Compound & Case & Functional & Minimum Sn-Ru internuclear distance [Å] & net Bader charge of the Sn solute atom [e] & GB expansion along the plane normal, referenced to the clean GB [Å] \\
\hline
Sn at a (11-22)[1-100] STGB in hcp Ru & substitutional solute on the Ru site, 1.06 atoms nm⁻² & r²SCAN & 2.69 & 0.61 & 0.03 \\